First-principles data

vacant O site near the boundary between non-crystalline Al2O3 and non-crystalline InGa3Zn2O8, distance to interface 2 = 3.1 Å, in a-Al2O3, Al coordination number 3, EF − E_VBM(a-InGa3Zn2O8) = 0, μ from the O2 molecule; HSE06 (remark: one site in one model; a lower structure may be missing; not checked against measurements); E_f (q = +2): -2.29 eV
amorphous TiO2 film surface with an areal OH density of 4.1/nm², H2O adsorbed on a full inhibitor layer of butylphosphonic acid (bound by BuPO3H2 + OH* → PC4H10O3* + H2O; 3.4 per nm²), 1.46 nm² surface unit cell; ωB97M-V//r²SCAN+rVV10 (remark: r2SCAN+rVV10 missed its lab check on layers' densities and losses; one patch of a glass that a learned potential made); adsorption energy of the intact molecule, negative when bound: -0.59 eV
the gas-phase ion-pair formation e⁻ + ZrCl(OH)2 → ZrCl(OH)⁺ + OH⁻ + e⁻; ωB97M-V//ωB97X-D3(BJ) (remark: not checked against measurements); 0 K thermochemical threshold energy: 10.65 eV
surface of amorphous InGaZnO4, initially clean, on which O atoms at an areal density of 0.9 nm⁻² have each been replaced with 2 Cl, surface unit cell of 1.16 nm²; r²SCAN+rVV10 (remark: one patch of a glass that a learned potential made); Q_Bader (mean) of added Cl bound to 3 Zn: -0.62 e; mean Cl-Zn bond distance for added Cl coordinated to 3 Zn: 2.440 Å
Si(100)-(2×1) slab with one OH at the same end of every dimer in a row and one H at the opposite end, surface O atom (bonded to H, and to Si of the adsorbate; donating an H bond to O; 0.4 Å above the adsorbate-free surface's top heavy atom) beside reacted Si2H6 (split into SiH3 (on Si) and H4OSi (with OH from the slab, with no bond to the surface)), coverage 0.85 × 10¹⁴ cm⁻²; r²SCAN+rVV10 (remark: other products may be lower); oxygen–hydrogen bond length: 0.98 Å; distance from surface O to the bonded Si atom of the adsorbate: 1.64 Å; hydrogen-bond distance from the donated H to the O acceptor: 1.77 Å
wurtzite ZnO alloyed with Mg at 50% of the cation sites, stress-free, one Zn24Mg24O48 SQS, homogeneous ferroelectric reversal along the path through the layered-hexagonal nonpolar reference; LDA (remark: the same calculation in r2SCAN+rVV10 missed its lab check; real films switch at far lower fields); forward-switching intrinsic Ec, from the steepest gradient of the energy–polarization path: 9.2 MV/cm; backward intrinsic coercive field (maximum-slope estimate from the switching path): 9.3 MV/cm
pristine Cu(111) surface, etch step HF(g) → F (on 3 Cu) + H (on 3 Cu) (HF breaking its H-F bond), surface unit cell of 0.88 nm²; transition-state theory on rev-vdW-DF2//r²SCAN+rVV10 (remark: not checked against measurements); log10 of the rate of passing over the activation barrier in s⁻¹ per available site, gas reactant at 1 Torr, 25 °C: -6.6; log10 of the rate of passing over the activation barrier in s⁻¹ per available site, gas reactant at 1 Torr, 250 °C: -2.1; log10 of the rate of passing over the activation barrier in s⁻¹ per available site, gas reactant at 1 Torr, 600 °C: 0.5; log10 k_ads→TS (s⁻¹) at 25 °C, adsorbed state as reactant: -0.6
amorphous Al2O3 with 7.2 OH per nm², reaction [C4H9O3P]H* + MoO2Cl2 → [C4H9O3P]MoOCl2(OH)* at a full inhibitor layer of butylphosphonic acid (bound by BuPO3H2 + OH* → PC4H10O3* + H2O; 5.4 per nm²), 1.11 nm² cell; optB88-vdW//r²SCAN+rVV10 (remark: not checked against measurements; an unconfirmed saddle; one patch of a glass that a learned potential made; the reference layer relaxed to a lower form; the slab has a lower form); transition-state energy referenced to the reactants at infinite separation: 0.72 eV; ΔE‡ (from the adsorbed state): 1.28 eV